First-principles data

r2SCAN meta-GGA predicts that a CuPt<sub>2</sub>S<sub>4</sub>(010) slab [P2/m, No. 10] (Cu<sub>2</sub>S<sub>2</sub>-terminated, with Pt beneath, from the bulk band edges) has an EA of 5.6 eV. r2SCAN+rVV10 with HSE06 band edges predicts that Nb on Sn's site in 1T-SnSe2 [P-3m1] has a zero-phonon line (ZPL) for hole capture at q = 0 of 0.70 eV, a relaxation energy for hole capture in charge state 0 of 0.21 eV, a ⟨ħω⟩ (h⁺ capture, initial q = 0) of 16 meV, a lower bound on the HR factor for hole capture at charge 0 of 13.0, a crossing-point barrier for nonradiative multiphonon hole capture by the center in charge state 0 of 0.28 eV and a luminescence peak if a centre of charge 0 captures a hole radiatively of 0.49 eV. r2SCAN with HSE06 band edges gives a S antisite on the O site in cubic zirconium oxysulfide (in the growth environment that most promotes this defect) (remark: further charges may be stable) a formation energy for E<sub>F</sub> in the middle of the band gap of 1.59 eV. HSE06 hybrid DFT gives a Cu<sub>5</sub>Sc<sub>5</sub>O<sub>13</sub>(211) slab [P1, No. 1] (O-terminated, with O and 2 O beneath, from the bulk band edges) an EA of 5.5 eV. r2SCAN with HSE06 band edges gives a Nb antisite on the La site in m-lanthanum niobate an unpaired electron count at charge +2 of 0.00, an unpaired electron count at charge +1 of 1, an unpaired electron count at charge 0 of 2 and an unpaired electron count at charge -1 of 3. HSE06 hybrid DFT predicts that a Cd<sub>2</sub>TeS(110) slab [I-42d, No. 122] (Cd-terminated, with TeS beneath, from the bulk band edges) has an EA of 4.4 eV. r2SCAN with HSE06 band edges gives P on Si's site in La2Si2O7 [C2/m] (in the growth that favours it most) a formation energy for E<sub>F</sub> in the middle of the band gap of 0.25 eV. r2SCAN+rVV10 gives a RbHoSe<sub>2</sub>(10-11) slab [R-3m, No. 166] (terminated by half a plane of Rb, with Se beneath) (remark: 4f levels left out) an isotropic part of the surface stress tensor (positive for tension) of 0.5 N/m.